YScAg4 (P4/mmm) by r2SCAN+rVV10 -> electronic DOS in a window of about ±0.2 eV centered on the Fermi energy 0.403 states/eV per atom
Cd₂HgSSe₂ (I4̄m2), (100) facet, 6.4 Å thick by HSE06 -> VBM depth below vacuum 6.03 eV